{"compound": "α-molybdenum disilicide", "method": "PBE", "remark": "doubtful: it includes the strain energy of another functional's geometry", "formation energy per atom [eV atom⁻¹]": -0.49, "measured": "formation enthalpy = -131.8 kJ/mol (tetragonal, 298 K)"}
{"compound": "ordered Hf0.8Zr0.2C", "space_group": "Immm, no. 71", "method": "LAK", "remark": "doubtful: it includes the strain energy of another functional's geometry", "formation energy per atom [eV atom⁻¹]": -1.05}
{"compound": "Nb1 O10 Ta1 V2", "space_group": "Amm2, no. 38", "method": "RPBE", "remark": "doubtful: it includes the strain energy of another functional's geometry", "formation energy per atom [eV atom⁻¹]": -2.37}
{"compound": "ordered WSe1.5S0.5", "space_group": "Cm, no. 8", "method": "PET-MAD-S 1.6+D3(BJ) (machine-learned potential)", "formation energy per atom [eV atom⁻¹]": -0.73}
{"compound": "SrBiO2Br", "space_group": "Cmcm", "method": "SevenNet-l3i5 (machine-learned potential)", "formation energy per atom [eV atom⁻¹]": -1.98}
{"compound": "LiBiO3 (lithium bismuthate)", "space_group": "R-3, no. 148", "method": "AM05", "remark": "doubtful: it includes the strain energy of another functional's geometry", "formation energy per atom [eV atom⁻¹]": -1.17}
{"compound": "Al4AsPSb2", "space_group": "Cm", "method": "revPBE+D3", "formation energy per atom [eV atom⁻¹]": -0.35}
{"compound": "Au1 W3", "space_group": "Fm-3m, no. 225", "method": "AM05", "formation energy per atom [eV atom⁻¹]": 0.55}
{"compound": "zinc-blende mercury sulfide", "method": "PET-MAD-S 1.6 (machine-learned potential)", "formation energy per atom [eV atom⁻¹]": -0.23, "measured": "formation enthalpy = -53.6 kJ/mol (metacinnabar, 298 K)"}
{"compound": "WMoTeSSe2", "space_group": "Pm", "method": "optB88-vdW", "remark": "doubtful: it includes the strain energy of another functional's geometry", "formation energy per atom [eV atom⁻¹]": -0.55}
{"compound": "Ca1 F8 Zn3", "space_group": "Pm-3m, no. 221", "method": "revPBE", "formation energy per atom [eV atom⁻¹]": -2.80}
{"compound": "Al4 As1 B4 N4 Sb3", "space_group": "P-6m2, no. 187", "method": "PET-MAD-S 1.6+D3(BJ) (machine-learned potential)", "formation energy per atom [eV atom⁻¹]": 0.12}
{"compound": "Li2SnF6 (lithium hexafluorostannate)", "space_group": "P-31m, no. 162", "method": "PBEsol", "remark": "doubtful: it includes the strain energy of another functional's geometry", "formation energy per atom [eV atom⁻¹]": -2.78}
{"compound": "S3 Sb4 Se1 Te2", "space_group": "Pm, no. 6", "method": "r2SCAN+D3(BJ)", "formation energy per atom [eV atom⁻¹]": -0.25}
{"compound": "Ti2NBr", "space_group": "P-6m2", "method": "MACE-MPA-0 (machine-learned potential)", "formation energy per atom [eV atom⁻¹]": -0.86}
{"compound": "Al3 As2 Ga1 Sb2", "space_group": "Amm2, no. 38", "method": "r2SCAN+D3(BJ)", "remark": "doubtful: it includes the strain energy of another functional's geometry", "formation energy per atom [eV atom⁻¹]": -0.36}
{"compound": "AuO2 (gold dioxide)", "space_group": "I4_1/amd, no. 141", "method": "PBE+D3(BJ)", "remark": "doubtful: it includes the strain energy of another functional's geometry", "formation energy per atom [eV atom⁻¹]": 0.33}
{"compound": "Co1 Mo1 Si1", "space_group": "Pnma, no. 62", "method": "PBE", "formation energy per atom [eV atom⁻¹]": -0.47}
{"compound": "Ag3 Au2 In2 Pd3", "space_group": "Pm, no. 6", "method": "SevenNet-l3i5 (machine-learned potential)", "formation energy per atom [eV atom⁻¹]": -0.09}
{"compound": "Ni1 Ru2 Si6", "space_group": "Immm, no. 71", "method": "PBEsol", "remark": "doubtful: it includes the strain energy of another functional's geometry", "formation energy per atom [eV atom⁻¹]": -0.43}
{"compound": "In4AlSbAs4", "space_group": "P1", "method": "PBE+SOC", "remark": "doubtful: it includes the strain energy of another functional's geometry", "formation energy per atom [eV atom⁻¹]": -0.27}
{"compound": "In3 S1 Se2", "space_group": "Cm, no. 8", "method": "vdW-DF-cx", "remark": "doubtful: it includes the strain energy of another functional's geometry", "formation energy per atom [eV atom⁻¹]": -0.50}
{"compound": "ordered GaTe0.5Se0.5", "space_group": "R3m, no. 160", "method": "LDA", "remark": "doubtful: it includes the strain energy of another functional's geometry", "formation energy per atom [eV atom⁻¹]": -0.42}
{"compound": "ordered RhSi0.5Ge0.5", "space_group": "Pmc2_1, no. 26", "method": "PBEsol", "formation energy per atom [eV atom⁻¹]": -0.72}